DFT results

## Bi₄InSr₂ (I4/mmm)
r2SCAN+rVV10 results
states at the Fermi level: 0.37 per eV per atom